First-principles data

We ran r²SCAN+rVV10 on the reaction Si-H* + MoOCl4 → Si-(MoOCl4·H)* on SiO2(101) in the α-cristobalite phase functionalized with Si-H groups at 4.9 nm⁻² (1.63 nm² of surface per supercell) and found that its Bader charge of the reacting Si atom at the transition state is 3.28 e, its Bader charge of the reacting H atom at the transition state is -0.57 e, its Bader charge of the reacting Mo atom at the transition state is 2.35 e and its Bader charge of the reacting O atom at the transition state is -0.93 e.